Calculated properties

Q: What does HSE06//r2SCAN+rVV10 give for the removal of one surface atom as LaF3(g) on hexagonal La2O3(0001) with 5.8 HF nm⁻² adsorbed on the initially clean surface (cell area 1.20 nm²) (remark: not checked against measurements; a rebuilt layer, which a real surface needn't reach; an upper bound)?
A: The energy of removal at the most favourable site found, using surface ligands where any are needed is 6.97 eV.

Q: What does RPBE//r2SCAN+rVV10 give for the removal of one surface atom as SiO(g) on initially bare CoSi2(111), ending in a Si-Co-Si trilayer, after adsorbing 8.2 O per nm² (1.10 nm² cell) (remark: not checked against measurements; a rebuilt layer, which a real surface needn't reach; an upper bound)?
A: The energy of removal at the most favourable site found, using surface ligands where any are needed is 2.44 eV.

Q: What does HSE06//r2SCAN+rVV10 give for the removal of one surface atom as GeBr4(g) on Ge(110) with top-site H termination (one H per top Ge atom) and 6.6 Br per nm² substituted for H (cell area 1.36 nm²) (remark: not checked against measurements; an upper bound)?
A: The energy of removal at the most favourable site found, using surface ligands where any are needed is 2.23 eV.

Task: estimate the rev-vdW-DF2//r2SCAN+rVV10 result for the removal of one surface atom as W(g) on (110) face of W carrying half a monolayer of O adatoms in threefold hollows with 2×1 periodicity, following adsorptive uptake of 7.1 F per nm² (cell area 1.13 nm²) (remark: not checked against measurements; a rebuilt layer, which a real surface needn't reach; an upper bound).
Answer: energy of removal at the most favourable site found, using surface ligands where any are needed 8.26 eV

Task: estimate the r2SCAN+rVV10 result for the removal of one surface atom as SrF2(g) on tetragonal SrTiO3(001) in a reconstructed, hydroxylated SrO-terminated form with OH shared between two Sr and lattice OH, after adsorption of 3.3 HF nm⁻² (cell area 1.21 nm²) (remark: not checked against measurements; an upper bound).
Answer: energy of removal at the most favourable site found, using surface ligands where any are needed 4.72 eV

Q: What does RPBE//r2SCAN+rVV10 give for the removal of one surface atom as AuI(g) on initially unpassivated gold (100) surface with iodine adsorbed to an areal density of 11.9 atoms/nm² (cell area 1.34 nm²) (remark: not checked against measurements; a lower structure may exist; a rebuilt layer, which a real surface needn't reach; an upper bound)?
A: The energy of removal at the most favourable site found, using surface ligands where any are needed is 1.26 eV.

Q: What does rev-vdW-DF2//r2SCAN+rVV10 give for the removal of one surface atom as AlF3(g) on α-Al2O3(1-102) (initially bare) at a coverage of 4.1 HF/nm² (cell area 1.22 nm²) (remark: not checked against measurements; an upper bound)?
A: The energy of removal at the most favourable site found, using surface ligands where any are needed is 6.09 eV.

Q: What does rev-vdW-DF2//r2SCAN+rVV10 give for the removal of one surface atom as Zr(g) on S-covered ZrN(100) at a coverage of 4.8 S atoms/nm², starting from the clean surface (cell area 0.84 nm²) (remark: not checked against measurements; a rebuilt layer, which a real surface needn't reach; an upper bound)?
A: The energy of removal at the most favourable site found, using surface ligands where any are needed is 9.22 eV.

Task: estimate the rev-vdW-DF2//r2SCAN+rVV10 result for the removal of one surface atom as HfF4(g) on fluorinated monoclinic-phase HfO2(001), 7.6 bridging F per nm², after adsorbing 7.6 HF per nm² (cell area 1.05 nm²) (remark: not checked against measurements; a rebuilt layer, which a real surface needn't reach; an upper bound; the starting surface has a lower form).
Answer: energy of removal at the most favourable site found, using surface ligands where any are needed 3.89 eV

Q: What does rev-vdW-DF2//r2SCAN+rVV10 give for the removal of one surface atom as NH3(g) on GaN(10-10) whose top Ga and N atoms each bear one F and one H respectively, after adsorbing 6.1 HF per nm² (cell area 0.99 nm²) (remark: not checked against measurements; a rebuilt layer, which a real surface needn't reach; an upper bound)?
A: The energy of removal at the most favourable site found, using surface ligands where any are needed is 1.35 eV.

Task: estimate the rev-vdW-DF2//r2SCAN+rVV10 result for the removal of one surface atom as SnBr4(g) on pristine rutile SnO2(110) after adsorption of 4.7 HBr/nm² (cell area 1.29 nm²) (remark: not checked against measurements; an upper bound; sensitive to the slab's thickness).
Answer: energy of removal at the most favourable site found, using surface ligands where any are needed 4.59 eV

Q: What does rev-vdW-DF2//r2SCAN+rVV10 give for the removal of one surface atom as Si(g) on S-adsorbed Si(100) (θ = 3.4 S/nm², clean starting surface: p(2×2), buckled dimers) (cell area 1.18 nm²) (remark: not checked against measurements; a rebuilt layer, which a real surface needn't reach; an upper bound)?
A: The energy of removal at the most favourable site found, using surface ligands where any are needed is 5.96 eV.

Task: estimate the RPBE//r2SCAN+rVV10 result for the removal of one surface atom as CCl(g) on diamond(111), with one H on each top C atom, after replacing 1.1 H per nm² by Cl (cell area 0.88 nm²) (remark: not checked against measurements; an upper bound).
Answer: energy of removal at the most favourable site found, using surface ligands where any are needed 8.75 eV

Task: estimate the RPBE//r2SCAN+rVV10 result for the removal of one surface atom as Rh(g) on initially unpassivated rhodium (111) surface with nitrogen adsorbed to an areal density of 5.4 atoms/nm² (cell area 0.75 nm²) (remark: not checked against measurements; an upper bound; r2SCAN+rVV10's magnetism here may be an artefact).
Answer: energy of removal at the most favourable site found, using surface ligands where any are needed 5.70 eV

Task: estimate the RPBE//r2SCAN+rVV10 result for the removal of one surface atom as NH3(g) on H/β-Si3N4(10-10) (9.1 adatoms per nm² on the initially bare surface) (cell area 1.32 nm²) (remark: not checked against measurements; a rebuilt layer, which a real surface needn't reach; an upper bound).
Answer: energy of removal at the most favourable site found, using surface ligands where any are needed 5.27 eV

Q: What does RPBE//r2SCAN+rVV10 give for the removal of one surface atom as GaBr(g) on initially bare GaAs(110), after adsorbing 4.4 HBr per nm² (1.35 nm² cell) (remark: not checked against measurements; an upper bound)?
A: The energy of removal at the most favourable site found, using surface ligands where any are needed is 1.89 eV.

Q: What does HSE06//r2SCAN+rVV10 give for the removal of one surface atom as H2O(g) on α-quartz SiO2(10-10) with 7.6 vicinal silanols per nm², after adsorbing 3.1 HCl per nm² (cell area 1.31 nm²) (remark: not checked against measurements; an upper bound)?
A: The energy of removal at the most favourable site found, using surface ligands where any are needed is 0.80 eV.

Task: estimate the r2SCAN+rVV10 result for the removal of one surface atom as Ru(g) on initially bare Ru(10-10), after adsorbing 8.7 N per nm² (0.92 nm² cell) (remark: not checked against measurements; an upper bound; its electronic state is in doubt; r2SCAN+rVV10's magnetism here may be an artefact).
Answer: energy of removal at the most favourable site found, using surface ligands where any are needed 7.72 eV

Q: What does r2SCAN+rVV10 give for the removal of one surface atom as NO(g) on initially bare NbN(100) after replacing 7.7 N per nm² with O (cell area 0.78 nm²) (remark: not checked against measurements; a rebuilt layer, which a real surface needn't reach; an upper bound)?
A: The energy of removal at the most favourable site found, using surface ligands where any are needed is 9.37 eV.

Q: What does r2SCAN+rVV10 give for the removal of one surface atom as SiO(g) on H-terminated Si0.5Ge0.5(100)-(2×1) (one H per dimer atom) after adsorption of 13.1 O atoms/nm² (cell area 1.23 nm²) (remark: not checked against measurements; a rebuilt layer, which a real surface needn't reach; an upper bound; one random arrangement of the alloy)?
A: The energy of removal at the most favourable site found, using surface ligands where any are needed is 4.83 eV.

Q: What does HSE06//r2SCAN+rVV10 give for the removal of one surface atom as H2O(g) on fluorinated anatase TiO2(001), with 4.7 terminal F per nm², after adsorbing 4.7 HF per nm² (1.28 nm² cell) (remark: not checked against measurements; a rebuilt layer, which a real surface needn't reach; an upper bound)?
A: The energy of removal at the most favourable site found, using surface ligands where any are needed is 1.08 eV.

Q: What does HSE06//r2SCAN+rVV10 give for the removal of one surface atom as SiF4(g) on amorphous Si2N2O with 1.7 NH2, 3.4 OH and 3.4 NH per nm², after adsorbing 5.1 HF per nm² (1.18 nm² cell) (remark: not checked against measurements; a rebuilt layer, which a real surface needn't reach; an upper bound; one patch of a glass that a learned potential made; the starting surface has a lower form)?
A: The energy of removal at the most favourable site found, using surface ligands where any are needed is 4.51 eV.

Task: estimate the RPBE//r2SCAN+rVV10 result for the removal of one surface atom as SiCl(g) on 4H-SiC(0001):H (1 ML H on the top Si layer) after substitution of 1.0 H nm⁻² by Cl (cell area 0.98 nm²) (remark: not checked against measurements; an upper bound; on the hexagonally stacked one of this polytype's two terraces).
Answer: energy of removal at the most favourable site found, using surface ligands where any are needed 8.20 eV

Task: estimate the rev-vdW-DF2//r2SCAN+rVV10 result for the removal of one surface atom as IrF3(g) on Ir(111), with a quarter layer of O in fcc hollows (2×2), after adsorbing 11.8 F per nm² (1.02 nm² cell) (remark: not checked against measurements; a rebuilt layer, which a real surface needn't reach; an upper bound; r2SCAN+rVV10's magnetism here may be an artefact).
Answer: energy of removal at the most favourable site found, using surface ligands where any are needed 3.71 eV